Simulation summary

At the r2SCAN with a full core hole level, an O atom (neighbours Ga at 1.93 Å (which has 5 O), Ga at 1.95 Å (4 O), Zn at 1.98 Å (4 O), Zn at 2.16 Å (5 O)) in amorphous In-Ga-Zn-O (In:Ga:Zn = 1:2:1) (non-defective cell, melt-quench realization 5, spectrum broadened by 1 eV, photon energies calibrated using the experimental ZnO peak) (remark: not checked against measurements; a learned potential made the glass) shows an O K-edge XANES peak height (absolute cross section, peak 1 of 2) of 1.28 Mb and a σ$_{peak}$ (O K-edge, 2nd of 2 peaks) of 0.91 Mb. According to LAK with a full core hole on r2SCAN geometries, an O atom (neighbours Zn at 2.01 Å (which has 4 O), Ga at 2.17 Å (5 O), In at 2.18 Å (6 O), In at 2.27 Å (6 O)) in amorphous In-Ga-Zn-O (In:Ga:Zn = 2:1:2) (non-defective cell, melt-quench realization 5, spectrum broadened by 1 eV, photon energies calibrated using the experimental ZnO peak) (remark: not checked against measurements; a learned potential made the glass) has an O K-edge XANES peak height (absolute cross section, peak 1 of 3) of 1.10 Mb, a σ$_{peak}$ (O K-edge, 2nd of 3 peaks) of 0.67 Mb and an O K-edge absorption cross section at the 3rd of 3 peaks of 0.30 Mb. According to LAK with a full core hole on r2SCAN geometries, an O atom (neighbours Ga at 1.89 Å (which has 4 O), Ga at 1.91 Å (5 O), Ga at 2.05 Å (5 O); 2.55 Å from the defect) at an O vacancy (charge +2; the missing O was bonded to 3 Ga and 1 Zn; nearest metals Ga at 1.9 Å, Ga at 2.3 Å, Zn at 2.5 Å, Ga at 2.8 Å and Ga at 3.0 Å) in a-GaZnO (Ga:Zn = 5:1) (broadened by 1 eV, energy scale aligned to the experimental peak of ZnO) (remark: not checked against measurements; a learned potential made the glass; includes a lasting rearrangement of the glass) has an O K-edge XANES peak height (absolute cross section, peak 1 of 3) of 1.62 Mb, a σ$_{peak}$ (O K-edge, 2nd of 3 peaks) of 0.80 Mb and an O K-edge absorption cross section at the 3rd of 3 peaks of 0.51 Mb. According to r2SCAN with half a core hole, an O atom (neighbours Ga at 1.81 Å (which has 4 O), Ga at 1.85 Å (4 O), Zn at 2.00 Å (4 O)) in a-GaZnO (Ga:Zn = 2:1) (non-defective cell, melt-quench realization 7, spectrum broadened by 1 eV, photon energies calibrated using the experimental ZnO peak) (remark: not checked against measurements; a learned potential made the glass) has an O K-edge XANES peak height (absolute cross section, peak 1 of 3) of 1.03 Mb, a σ$_{peak}$ (O K-edge, 2nd of 3 peaks) of 0.93 Mb and an O K-edge absorption cross section at the 3rd of 3 peaks of 0.43 Mb. At the r2SCAN with a full core hole level, an O atom (neighbours Zn at 1.95 Å (which has 4 O), Zn at 2.02 Å (5 O), In at 2.18 Å (5 O), In at 2.44 Å (6 O)) in amorphous In-Zn oxide (In:Zn = 2:1) (defect-free, quenched sample 8, 1 eV broadening, energy scale calibrated to ZnO's measured peak) (remark: not checked against measurements; a learned potential made the glass) shows an O K-edge XANES peak height (absolute cross section, peak 1 of 3) of 1.08 Mb, a σ$_{peak}$ (O K-edge, 2nd of 3 peaks) of 0.84 Mb and an O K-edge absorption cross section at the 3rd of 3 peaks of 0.65 Mb. According to LAK with a full core hole on r2SCAN geometries, an O atom (neighbours Ga at 1.98 Å (which has 5 O), Zn at 2.02 Å (6 O), In at 2.22 Å (5 O), In at 2.30 Å (6 O)) in amorphous In-Ga-Zn oxide (In:Ga:Zn = 2:1:3) (defect-free, quenched sample 3, 1 eV broadening, energy scale calibrated to ZnO's measured peak) (remark: not checked against measurements; a learned potential made the glass) has an O K-edge XANES peak height (absolute cross section, peak 1 of 3) of 0.83 Mb, a σ$_{peak}$ (O K-edge, 2nd of 3 peaks) of 0.99 Mb and an O K-edge absorption cross section at the 3rd of 3 peaks of 0.68 Mb. According to r2SCAN with a full core hole, an O atom (of a hydroxyl; neighbours Ga at 1.91 Å (which has 4 O), Ga at 1.97 Å (5 O); H at 0.999 Å; 1.0 Å from the defect) at interstitial H (charge +1; as a hydroxyl; nearest metals Ga at 2.3 Å, Ga at 2.4 Å, Ga at 2.5 Å, In at 3.1 Å and In at 3.2 Å) in a-InGaO (In:Ga = 1:5) (broadened by 1 eV, energy scale aligned to the experimental peak of ZnO) (remark: not checked against measurements; a learned potential made the glass) has an O K-edge XANES peak height (absolute cross section, peak 1 of 2) of 0.97 Mb and a σ$_{peak}$ (O K-edge, 2nd of 2 peaks) of 1.77 Mb. At the r2SCAN with a full core hole level, an O atom (neighbours Ga at 1.75 Å (which has 3 O), Zn at 1.89 Å (4 O), Zn at 1.91 Å (4 O); 3.47 Å from the defect) at an O vacancy (charge +2; the missing O was bonded to 2 Ga and 1 Zn; nearest metals Zn at 2.0 Å, Ga at 2.2 Å, Ga at 2.9 Å, Zn at 3.3 Å and Ga at 3.5 Å) in a-GaZnO (Ga:Zn = 1:1) (broadened by 1 eV, energy scale aligned to the experimental peak of ZnO) (remark: not checked against measurements; a learned potential made the glass) shows an O K-edge XANES peak height (absolute cross section, peak 1 of 4) of 0.39 Mb, a σ$_{peak}$ (O K-edge, 2nd of 4 peaks) of 1.25 Mb, an O K-edge absorption cross section at the 3rd of 4 peaks of 0.87 Mb and an O K-edge absorption cross section at the 4th of 4 peaks of 0.52 Mb. According to r2SCAN with half a core hole, an O atom (of a hydroxyl; neighbours Ga at 1.97 Å (which has 5 O), In at 2.22 Å (6 O), In at 2.47 Å (6 O); H at 0.975 Å; 0.97 Å from the defect) at interstitial H (charge +1; as a hydroxyl; nearest metals Ga at 2.4 Å, In at 2.6 Å, Ga at 2.7 Å, Ga at 2.7 Å and In at 3.2 Å) in amorphous In-Ga-Zn oxide (In:Ga:Zn = 3:2:1) (1 eV broadening, energy scale calibrated to ZnO's measured peak) (remark: not checked against measurements; a learned potential made the glass) has an O K-edge XANES peak height (absolute cross section, peak 1 of 3) of 1.16 Mb, a σ$_{peak}$ (O K-edge, 2nd of 3 peaks) of 1.18 Mb and an O K-edge absorption cross section at the 3rd of 3 peaks of 0.96 Mb. According to LAK with a full core hole on r2SCAN geometries, an O atom (neighbours Ga at 1.87 Å (which has 4 O), Zn at 1.89 Å (4 O), In at 2.06 Å (5 O); 3.23 Å from the defect) at an O vacancy (charge 0; the missing O was bonded to 1 Ga and 3 Zn; nearest metals Zn at 1.7 Å, Ga at 1.8 Å, Zn at 2.2 Å, Zn at 3.3 Å and Zn at 3.5 Å) in InGaZnO$_4$ in a low-density amorphous state at 5.53 g/cm³ (broadened by 1 eV, energy scale aligned to the experimental peak of ZnO) (remark: not checked against measurements; a learned potential made the glass) has an O K-edge XANES peak height (absolute cross section, peak 1 of 4) of 0.84 Mb, a σ$_{peak}$ (O K-edge, 2nd of 4 peaks) of 0.74 Mb, an O K-edge absorption cross section at the 3rd of 4 peaks of 0.79 Mb and an O K-edge absorption cross section at the 4th of 4 peaks of 0.34 Mb. According to LAK with a full core hole on r2SCAN geometries, an O atom (neighbours Ga at 1.84 Å (which has 4 O), Zn at 2.04 Å (5 O), Ga at 2.18 Å (5 O), In at 2.27 Å (6 O)) in amorphous In-Ga-Zn-O (In:Ga:Zn = 1:4:1) (non-defective cell, melt-quench realization 5, spectrum broadened by 1 eV, photon energies calibrated using the experimental ZnO peak) (remark: not checked against measurements; a learned potential made the glass) has an O K-edge XANES peak height (absolute cross section, peak 1 of 2) of 1.04 Mb and a σ$_{peak}$ (O K-edge, 2nd of 2 peaks) of 0.98 Mb. According to LAK with a full core hole on r2SCAN geometries, an O atom (neighbours Ga at 1.87 Å (which has 4 O), Ga at 1.95 Å (4 O), Zn at 2.07 Å (4 O), Zn at 2.16 Å (4 O); 2.89 Å from the defect) at an O vacancy (charge +2; the missing O was bonded to 3 Zn; nearest metals Zn at 2.1 Å, Zn at 2.7 Å, Zn at 2.7 Å, Ga at 3.2 Å and Zn at 3.3 Å) in a-GaZnO (Ga:Zn = 1:2) (broadened by 1 eV, energy scale aligned to the experimental peak of ZnO) (remark: not checked against measurements; a learned potential made the glass; includes a lasting rearrangement of the glass) has an O K-edge XANES peak height (absolute cross section, peak 1 of 3) of 1.26 Mb, a σ$_{peak}$ (O K-edge, 2nd of 3 peaks) of 0.59 Mb and an O K-edge absorption cross section at the 3rd of 3 peaks of 0.43 Mb.